Relaxed structures from a DFT study of interstitial F at the P core of the 30° Shockley partial in AlP (F-43m)

They can include metastable forms and reference structures, such as a clean host or a free molecule. Learned potentials proposed many of the starting structures, and made any amorphous part.

The defect in the dipole's cell (Al288FP288, charge -1), relaxed in r2SCAN:
577
Lattice="20.7067 -18.9869 0.9243 19.6401 18.9869 -0.847 0 0 15.4947" pbc="T T T"
P 12.063 9.08 -0.364
Al 27.743 9.869 -0.308
P 16.597 5.921 -0.198
P 23.321 5.913 -0.172
Al 18.839 6.703 -0.168
Al 25.551 6.7 -0.227
P 18.814 9.074 -0.182
P 25.519 9.068 -0.231
Al 14.316 9.863 -0.247
Al 21.053 9.861 -0.178
P 14.343 12.239 -0.224
Al 16.593 13.027 -0.152
Al 23.288 13.024 -0.174
Al 23.389 3.544 -0.116
Al 16.661 3.553 -0.13
P 21.056 12.232 -0.144
P 16.656 15.399 -0.066
P 23.311 15.393 -0.101
Al 21.28 0.385 0.03
Al 18.906 16.206 -0.047
P 12.527 -0.444 0.146
Al 14.688 0.4 0.051
P 16.962 -3.557 0.203
Al 19.19 -2.769 0.165
Al 25.948 -2.759 0.217
Al 12.552 -2.818 0.285
P 28.295 -6.705 0.369
P 30.561 -3.472 0.36
Al 10.36 -6.078 0.457
Al 30.541 -5.868 0.457
P 10.394 -3.754 0.473
P 8.101 -6.765 0.566
Al 5.885 -2.772 0.681
Al 32.832 -2.722 0.791
P 5.955 -0.395 0.828
Al 3.79 0.421 0.92
P 39.795 -0.406 1.012
Al 37.581 0.395 1.081
P 33.003 -0.366 1.175
P 4.076 2.784 1.151
Al 6.348 3.563 1.204
P 6.412 5.938 1.31
Al 33.314 3.613 1.415
P 33.353 5.975 1.456
Al 8.677 6.681 1.501
P 9.243 -0.591 1.628
P 11.016 2.709 1.621
P 31.086 2.92 1.569
P 13.21 5.914 1.65
Al 28.884 6.76 1.598
P 28.869 9.118 1.615
Al 10.939 9.897 1.552
Al 13.256 3.539 1.731
P 26.673 5.926 1.704
Al 15.458 6.702 1.727
P 15.446 9.075 1.701
Al 24.403 9.855 1.715
P 24.396 12.222 1.745
P 29.004 -0.419 1.848
P 17.796 2.759 1.827
P 24.511 2.757 1.825
Al 20.031 3.545 1.836
Al 26.733 3.552 1.759
P 19.965 5.914 1.775
Al 22.2 6.7 1.764
P 22.17 9.069 1.754
Al 17.691 9.862 1.753
P 17.706 12.235 1.787
Al 19.947 13.028 1.802
Al 24.647 0.388 1.935
P 19.996 15.399 1.883
Al 22.233 16.207 1.862
P 15.717 -0.398 2.042
P 22.424 -0.407 1.969
Al 11.346 0.378 2.006
Al 17.938 0.393 1.987
P 18.089 -16.216 2.125
Al 20.324 -15.418 2.085
P 20.328 -3.56 2.108
Al 15.848 -2.766 2.142
Al 22.563 -2.773 2.108
P 20.39 -13.044 2.163
Al 22.633 -12.256 2.169
Al 15.939 -12.238 2.224
P 22.655 -9.881 2.199
Al 18.174 -9.086 2.206
Al 24.899 -9.093 2.239
P 18.152 -6.716 2.193
P 24.891 -6.72 2.214
Al 20.387 -5.93 2.173
P 13.633 -3.571 2.243
P 27.095 -3.557 2.191
Al 29.336 -2.732 2.227
Al 31.063 0.645 2.169
P 15.943 -9.87 2.252
Al 13.674 -5.942 2.276
Al 27.137 -5.928 2.282
Al 9.221 -2.892 2.325
P 29.407 -9.912 2.38
Al 11.468 -9.109 2.381
P 11.455 -6.748 2.418
P 31.667 -6.698 2.424
Al 6.984 -5.982 2.514
Al 33.927 -5.938 2.627
P 6.997 -3.625 2.56
P 33.981 -3.565 2.712
Al 7.26 0.392 2.71
Al 36.251 -2.782 2.803
P 2.716 -0.403 2.851
Al 0.517 0.404 2.91
P 36.462 -0.414 2.999
Al 34.243 0.364 3.1
P 7.507 2.745 3.11
P 34.39 2.756 3.317
Al 32.239 6.744 3.412
Al 9.8 3.434 3.505
Al 30.032 3.679 3.541
P 9.814 5.844 3.463
P 29.992 6.029 3.529
P 12.063 9.077 3.511
Al 12.055 6.686 3.566
Al 25.554 6.712 3.644
P 25.526 9.081 3.642
Al 14.314 9.867 3.628
Al 27.752 9.887 3.565
P 14.406 2.754 3.704
P 27.854 2.758 3.686
Al 16.652 3.54 3.746
P 16.594 5.912 3.676
P 23.326 5.918 3.7
Al 18.836 6.699 3.706
P 18.814 9.07 3.691
Al 21.053 9.859 3.695
P 14.336 12.245 3.652
P 21.06 12.229 3.728
Al 16.587 13.029 3.726
Al 23.294 13.02 3.698
Al 27.964 0.371 3.819
P 21.163 2.756 3.781
Al 23.388 3.548 3.754
P 16.642 15.402 3.817
P 23.339 15.388 3.768
Al 18.891 16.205 3.833
P 19.086 -0.404 3.915
P 25.74 -0.406 3.902
Al 14.523 0.392 3.948
Al 21.302 0.389 3.894
P 21.426 -16.209 4.017
Al 23.679 -15.416 4.027
Al 19.202 -2.772 4.036
Al 16.973 -15.425 4.076
P 17.039 -13.046 4.147
P 23.748 -13.04 4.109
Al 19.273 -12.254 4.109
P 19.29 -9.879 4.139
Al 21.529 -9.092 4.134
P 21.512 -6.719 4.117
Al 17.031 -5.932 4.131
Al 23.754 -5.934 4.139
P 16.978 -3.563 4.073
P 23.699 -3.564 4.066
Al 25.939 -2.766 4.097
P 12.269 -0.405 4.071
Al 25.998 -12.251 4.167
P 26.032 -9.872 4.188
Al 14.827 -9.091 4.201
P 14.806 -6.725 4.196
P 28.298 -6.698 4.242
P 30.573 -3.46 4.229
Al 12.487 -2.766 4.164
P 12.603 -9.887 4.286
Al 28.285 -9.087 4.292
Al 10.305 -5.913 4.339
Al 30.545 -5.861 4.329
P 8.095 -6.737 4.443
P 10.258 -3.51 4.362
Al 5.938 -2.815 4.536
P 6.076 -0.462 4.591
Al 32.866 -2.75 4.654
Al 3.893 0.393 4.772
Al 31.126 0.645 4.762
P 39.742 -0.406 4.907
F 8.706 0.599 4.898
Al 37.53 0.396 4.976
P 4.113 2.766 5.021
P 33.193 -0.428 5.07
Al 6.385 3.552 5.069
P 6.421 5.931 5.177
Al 33.337 3.619 5.281
P 33.36 5.981 5.332
Al 8.683 6.686 5.361
Al 10.94 9.901 5.423
P 11.009 2.693 5.518
P 31.128 2.901 5.455
P 13.208 5.905 5.526
Al 28.879 6.768 5.48
P 28.866 9.124 5.49
Al 13.248 3.525 5.617
Al 26.723 3.556 5.609
P 19.968 5.915 5.648
P 26.669 5.928 5.574
Al 15.455 6.699 5.598
Al 22.202 6.701 5.637
P 15.447 9.074 5.573
P 22.171 9.07 5.628
Al 17.692 9.862 5.625
Al 24.404 9.856 5.59
P 24.395 12.221 5.624
P 17.803 2.76 5.698
P 24.503 2.758 5.695
Al 20.036 3.546 5.708
P 17.711 12.234 5.657
Al 19.952 13.029 5.672
P 20.006 15.401 5.748
Al 22.245 16.212 5.723
P 15.74 -0.404 5.849
P 29.183 -0.355 5.752
Al 17.953 0.394 5.828
Al 24.618 0.388 5.819
P 22.402 -0.409 5.852
P 18.075 -16.215 6
Al 20.313 -15.416 5.963
P 20.387 -13.042 6.039
Al 22.629 -12.25 6.047
Al 20.384 -5.93 6.05
P 20.324 -3.561 5.987
Al 15.847 -2.771 5.997
Al 22.558 -2.775 5.985
Al 15.944 -12.234 6.099
P 15.944 -9.866 6.131
P 22.656 -9.875 6.074
Al 18.175 -9.084 6.082
Al 24.902 -9.088 6.117
P 18.15 -6.714 6.071
P 24.9 -6.712 6.089
Al 13.677 -5.946 6.132
P 13.632 -3.578 6.075
P 27.12 -3.537 6.062
Al 29.366 -2.696 6.101
Al 11.152 0.364 6.076
P 29.409 -9.908 6.249
Al 11.469 -9.115 6.221
P 11.457 -6.757 6.22
Al 27.148 -5.913 6.156
P 31.665 -6.694 6.298
Al 7.488 0.467 6.281
Al 6.98 -5.977 6.403
Al 9.204 -2.9 6.439
Al 33.925 -5.935 6.51
P 6.977 -3.624 6.475
P 33.971 -3.562 6.609
Al 36.239 -2.774 6.689
P 2.747 -0.4 6.687
Al 0.544 0.403 6.758
P 36.425 -0.404 6.915
Al 34.206 0.414 7.037
P 7.535 2.768 7.007
P 9.272 -0.647 7.242
P 34.395 2.786 7.203
P 9.821 5.89 7.337
Al 32.233 6.754 7.284
Al 9.805 3.501 7.352
Al 30.008 3.635 7.391
P 29.997 5.998 7.393
Al 12.065 6.704 7.436
P 12.069 9.09 7.383
Al 27.741 9.873 7.442
P 16.603 5.926 7.549
Al 25.551 6.7 7.521
P 25.519 9.068 7.518
Al 14.321 9.869 7.5
P 14.347 12.244 7.524
Al 27.985 0.416 7.636
P 14.439 2.759 7.575
P 27.823 2.781 7.55
Al 23.389 3.544 7.631
Al 16.669 3.557 7.618
P 23.321 5.914 7.575
Al 18.843 6.708 7.579
P 18.819 9.079 7.565
Al 21.058 9.868 7.568
P 21.065 12.24 7.602
Al 16.597 13.031 7.597
Al 23.298 13.04 7.57
P 23.338 15.411 7.641
P 25.766 -0.397 7.749
P 21.161 2.754 7.658
P 16.66 15.402 7.683
Al 18.912 16.207 7.703
P 19.053 -0.4 7.796
Al 14.696 0.402 7.799
Al 21.28 0.386 7.776
P 21.435 -16.21 7.882
Al 23.691 -15.423 7.886
P 16.96 -3.557 7.947
P 23.707 -3.559 7.937
Al 19.189 -2.768 7.911
P 12.54 -0.432 7.872
Al 16.981 -15.418 7.958
P 17.043 -13.042 8.023
P 23.753 -13.045 7.976
Al 19.276 -12.251 7.985
Al 26.007 -12.267 8.04
P 19.293 -9.877 8.014
Al 21.531 -9.09 8.01
P 21.517 -6.717 7.991
Al 17.02 -5.927 8.006
Al 23.758 -5.93 8.012
Al 12.552 -2.804 8.034
Al 25.948 -2.759 7.964
P 26.034 -9.884 8.063
Al 14.816 -9.085 8.075
P 14.79 -6.716 8.072
P 28.295 -6.704 8.116
P 30.561 -3.472 8.108
P 12.583 -9.865 8.16
Al 28.285 -9.093 8.165
Al 10.364 -6.091 8.208
Al 30.541 -5.867 8.204
P 10.405 -3.775 8.231
P 8.1 -6.761 8.318
Al 5.906 -2.695 8.406
P 6.049 -0.324 8.363
Al 32.831 -2.722 8.539
Al 3.875 0.403 8.638
P 39.8 -0.406 8.776
Al 37.585 0.395 8.837
P 33.002 -0.366 8.925
P 4.099 2.777 8.897
Al 6.38 3.528 8.939
P 6.424 5.913 9.059
Al 33.313 3.613 9.163
P 33.352 5.976 9.202
Al 8.68 6.686 9.242
P 31.085 2.92 9.316
Al 28.884 6.76 9.345
Al 10.941 9.899 9.299
P 11.027 2.71 9.352
P 13.215 5.917 9.396
P 15.45 9.079 9.449
P 28.869 9.118 9.363
P 9.276 -0.633 9.47
Al 13.263 3.542 9.471
Al 26.733 3.552 9.506
P 19.967 5.917 9.523
P 26.673 5.925 9.452
Al 15.462 6.705 9.473
Al 22.201 6.704 9.512
P 22.172 9.073 9.502
Al 17.695 9.867 9.5
Al 24.404 9.861 9.462
P 17.713 12.239 9.534
P 24.397 12.229 9.492
Al 19.955 13.034 9.548
P 29.003 -0.42 9.595
P 17.8 2.761 9.576
P 24.511 2.757 9.573
Al 20.034 3.547 9.584
P 20.012 15.405 9.63
Al 22.254 16.214 9.6
P 22.423 -0.406 9.716
Al 11.376 0.378 9.745
Al 17.946 0.395 9.735
Al 24.647 0.388 9.682
Al 20.327 -15.419 9.834
P 15.73 -0.398 9.789
P 18.091 -16.216 9.874
P 20.391 -13.044 9.912
Al 22.634 -12.257 9.918
P 22.655 -9.882 9.948
P 18.151 -6.715 9.939
Al 20.386 -5.929 9.92
P 20.327 -3.559 9.854
P 27.095 -3.558 9.938
Al 15.85 -2.767 9.889
Al 22.562 -2.772 9.855
Al 31.061 0.644 9.917
Al 15.938 -12.238 9.972
P 15.942 -9.869 9.999
Al 18.173 -9.085 9.953
Al 24.9 -9.096 9.989
P 24.891 -6.721 9.963
Al 13.675 -5.942 10.023
Al 27.137 -5.928 10.03
P 13.635 -3.571 9.988
Al 29.336 -2.733 9.975
P 29.408 -9.909 10.128
Al 11.471 -9.116 10.13
Al 9.234 -2.93 10.094
P 11.459 -6.759 10.169
P 31.668 -6.696 10.172
Al 6.978 -5.962 10.258
P 6.988 -3.599 10.298
Al 7.207 0.375 10.305
Al 33.928 -5.936 10.375
P 33.982 -3.564 10.46
Al 36.253 -2.781 10.551
P 2.78 -0.399 10.585
Al 0.563 0.401 10.656
P 36.462 -0.414 10.75
Al 34.243 0.364 10.849
P 7.542 2.701 10.873
P 34.39 2.756 11.065
Al 9.816 3.449 11.221
P 9.817 5.851 11.208
Al 32.24 6.742 11.161
Al 30.032 3.678 11.289
P 29.993 6.028 11.276
Al 12.059 6.688 11.31
P 12.065 9.078 11.258
Al 27.75 9.89 11.31
P 14.405 2.752 11.449
P 27.853 2.758 11.433
P 16.594 5.914 11.424
P 23.326 5.919 11.447
Al 25.555 6.713 11.392
P 18.817 9.074 11.439
P 25.525 9.083 11.389
Al 14.316 9.868 11.374
Al 21.057 9.865 11.443
P 14.339 12.246 11.399
Al 23.304 13.035 11.445
P 21.164 2.757 11.529
Al 16.653 3.542 11.494
Al 23.389 3.549 11.502
Al 18.837 6.702 11.454
P 21.068 12.238 11.475
Al 16.59 13.031 11.472
P 23.359 15.409 11.515
P 25.739 -0.406 11.649
Al 21.305 0.389 11.643
Al 27.963 0.371 11.566
P 16.648 15.403 11.563
Al 18.899 16.206 11.576
P 19.089 -0.404 11.665
Al 14.545 0.392 11.694
P 21.439 -16.211 11.761
Al 16.973 -15.425 11.824
Al 23.692 -15.421 11.762
P 16.981 -3.564 11.82
P 23.698 -3.563 11.813
Al 19.204 -2.771 11.784
Al 25.939 -2.766 11.845
P 12.294 -0.409 11.816
P 17.039 -13.046 11.894
P 23.754 -13.044 11.855
Al 19.273 -12.254 11.856
Al 26.007 -12.263 11.91
P 19.289 -9.878 11.887
P 26.035 -9.881 11.935
Al 14.827 -9.092 11.948
Al 21.528 -9.091 11.881
P 14.807 -6.726 11.943
P 21.511 -6.718 11.864
Al 17.033 -5.932 11.879
Al 23.753 -5.933 11.886
Al 12.496 -2.776 11.912
P 12.604 -9.89 12.036
Al 28.285 -9.089 12.04
P 28.298 -6.699 11.99
P 30.572 -3.461 11.977
Al 10.311 -5.93 12.092
Al 30.544 -5.862 12.077
P 10.271 -3.533 12.123
P 8.091 -6.731 12.186
Al 5.962 -2.782 12.288
Al 32.865 -2.75 12.401
P 6.224 -0.409 12.365
Al 3.964 0.388 12.505
Al 31.123 0.645 12.509
P 39.76 -0.405 12.644
Al 37.542 0.396 12.719
P 33.189 -0.428 12.817
P 4.119 2.762 12.765
Al 6.387 3.533 12.806
P 6.427 5.915 12.924
Al 33.337 3.619 13.028
P 33.36 5.98 13.081
Al 8.683 6.68 13.11
P 31.128 2.901 13.203
Al 28.879 6.768 13.226
P 28.866 9.124 13.234
Al 10.94 9.898 13.171
P 10.979 2.68 13.259
P 13.2 5.897 13.274
P 26.669 5.928 13.321
Al 15.451 6.694 13.346
P 15.444 9.069 13.32
Al 24.403 9.855 13.337
P 17.801 2.759 13.446
P 24.504 2.758 13.443
Al 13.238 3.516 13.357
Al 26.724 3.555 13.357
P 19.967 5.915 13.396
Al 22.202 6.701 13.384
P 22.17 9.07 13.376
Al 17.69 9.86 13.372
P 17.71 12.233 13.404
P 24.392 12.222 13.372
Al 19.952 13.03 13.419
P 29.181 -0.356 13.5
Al 20.035 3.546 13.456
P 20.008 15.402 13.495
Al 22.247 16.213 13.467
P 15.744 -0.406 13.601
P 22.403 -0.409 13.601
Al 17.957 0.393 13.578
Al 24.619 0.388 13.567
P 18.079 -16.216 13.746
Al 20.317 -15.418 13.704
P 20.325 -3.561 13.735
Al 15.853 -2.774 13.746
Al 22.558 -2.774 13.732
P 20.388 -13.043 13.784
Al 15.944 -12.234 13.846
Al 22.63 -12.25 13.789
P 22.656 -9.875 13.819
Al 18.175 -9.084 13.83
P 18.151 -6.714 13.82
P 24.899 -6.712 13.835
Al 20.385 -5.93 13.797
P 13.639 -3.582 13.824
P 27.119 -3.537 13.809
Al 29.366 -2.697 13.848
Al 11.233 0.37 13.829
P 15.944 -9.866 13.879
Al 24.902 -9.088 13.86
Al 13.68 -5.95 13.881
Al 27.147 -5.914 13.903
P 29.409 -9.913 13.998
Al 11.47 -9.119 13.972
P 11.461 -6.761 13.974
P 31.665 -6.697 14.045
Al 6.978 -5.982 14.15
P 6.972 -3.623 14.227
Al 9.195 -2.893 14.171
Al 33.924 -5.936 14.257
P 33.971 -3.563 14.355
Al 36.24 -2.775 14.433
P 2.775 -0.397 14.415
Al 0.558 0.401 14.494
Al 7.109 0.414 14.452
P 36.426 -0.405 14.654
P 9.2 -0.583 14.844
Al 34.207 0.413 14.781
P 7.497 2.755 14.773
P 34.396 2.785 14.95
Al 32.234 6.754 15.033
Al 9.793 3.472 15.122
Al 30.008 3.636 15.138
P 9.807 5.866 15.086
P 29.997 5.998 15.14
Al 12.055 6.69 15.186
P 14.424 2.756 15.321
P 27.824 2.781 15.298
Al 27.986 0.416 15.384
P 21.16 2.754 15.405
P 19.053 -0.401 15.547
P 25.766 -0.397 15.497
P 21.435 -16.211 15.627
Al 23.685 -15.419 15.628
Al 16.982 -15.419 15.703
P 23.752 -13.043 15.719
Al 19.276 -12.252 15.73
P 21.517 -6.717 15.738
P 23.707 -3.559 15.684
P 17.043 -13.042 15.769
Al 26.005 -12.262 15.778
P 19.294 -9.878 15.76
P 26.033 -9.881 15.805
Al 14.817 -9.086 15.823
Al 21.531 -9.09 15.755
P 14.792 -6.717 15.821
Al 17.022 -5.928 15.755
Al 23.758 -5.93 15.758
P 12.584 -9.865 15.91
Al 28.285 -9.095 15.912
